We ran HSE06 on Ti2GeO6 in P42/mnm and found that its theoretical band gap is 2.97 eV.
We ran HSE06 on monoclinic Ta2Zr3Hf2ZnO16 in P2_1 and found that its theoretical band gap is 4.75 eV.
We ran HSE06 on orthorhombic Ga4GeSiAs4 in Imm2 and found that its theoretical band gap is 1.58 eV.
When hexagonal Pr3Yb3B5O15 in P6_3mc is calculated with HSE06 (remark: 4f levels left out), the theoretical band gap is 2.46 eV.